DFT results

When IrNi5 (Cmmm, No. 65) is calculated with DFT-PBEsol, the lowest optical phonon frequency at Γ (imaginary shown as negative) is 155.1 1/cm. When Cd6SeS3Te2 (C2, No. 5) is calculated with SevenNet-l3i5+D3(BJ) (machine-learned potential), the E_form is -0.54 eV atom⁻¹. We ran hybrid DFT (HSE06) on SrIn5 (P6/mmm, No. 191) (under +3.38% shear between [11-20] and [0001]) and found that its density of states N(E) averaged over approximately EF ± 0.2 eV is 0.486 states/eV per atom, its E(ε) − E(0) is 1.868 meV atom⁻¹ and its τ_shear is 0.610 GPa. When RbLi2CuS2 (I4/mmm, No. 139) is calculated with hybrid DFT (HSE06), the computed VBM–CBM gap is 3.75 eV. When MnNiCu2 (I4/mmm, No. 139) is calculated with vdW-DF-cx, the computed VBM–CBM gap is 0.00 eV. When CuPdNi2 (P2/m, No. 10) is calculated with r2SCAN+rVV10 (remark: doubtful: it includes the strain energy of another functional's geometry), the mixing energy relative to PdNi and CuNi in the R-3m structure is 15.39 meV atom⁻¹. When NaSbSSe (R3m, No. 160) is calculated with MS2 (remark: doubtful: it includes the strain energy of another functional's geometry), the E_form is -0.65 eV atom⁻¹. When HfTiZnIn (P4mm, No. 99) ((001)-plane biaxial strain: +2.4%) is calculated with MS-B86bl, the computed VBM–CBM gap is 0.00 eV. We ran DFT (r2SCAN) on NbWAl (I4mm, No. 107) and found that its crystallographic density Dx is 10.19 g/cm³, its mean nearest-neighbour (NN) spacing is 2.761 Å, its lattice parameter a is 3.365 Å, its lattice parameter c is 8.740 Å and its average of the 14 shortest interatomic distances from the Nb site is 2.973 Å. When Mg2ZnBN3 (P6_3/mmc, No. 194) is calculated with DFT (r2SCAN), the lattice parameter a is 3.444 Å, the lattice parameter c is 16.48 Å, the crystallographic density Dx is 3.272 g/cm³ and the mean nearest-neighbour (NN) spacing is 1.740 Å. We ran DFT (r2SCAN) on Ti3Ru3BP2 (P-62m, No. 189) and found that its atomic volume is 12.9 Å³ per atom. When RbRhTe2 (R3m, No. 160) is calculated with DFT (r2SCAN), the CBM effective mass is 0.26 m_0. When RbKAlF5 (Pmmm, No. 47) is calculated with HSE06+BSE, the exciton binding energy (lowest direct state) is 1.753 eV, the optical gap (lowest bright exciton) is 7.112 eV and the RI at 589 nm (incl. excitons) is 1.427. When ZrNbAlC (P-6m2, No. 187) is calculated with DFT (LDA), the E_form is -0.67 eV atom⁻¹. We ran DFT-PBEsol on Ti2NbRh3 (P4/mmm, No. 123) and found that its lowest optical phonon frequency at Γ (imaginary shown as negative) is 84.12 1/cm. We ran DFT-PBEsol on NbNi2Zn (P4/mmm, No. 123) and found that its bulk elastic modulus is 189 GPa.